Computed values

Compound  Symmetry  Case  Theory  Remark  Surface energy [J m-2]
RbAgC2  P4/mmm  (110) surface, 15.8 Å film  HISS  doubtful: it includes the strain energy of another functional's geometry  0.14